| crystal | space group | theory | remark | direction-averaged hole mass m_h (harmonic mean) [m0] |
|---|---|---|---|---|
| Al₃NPAs | Imm2 | vdW-DF-C09 | doubtful | 0.314 |
| Ba₆ZrSe₂S₆ | Fm3̄m | PBEsol | doubtful | 0.773 |